Simulation summary

SnRaH₆ [R3̄] by DFT (r2SCAN) → Debye temperature from elastic constants 254.4 K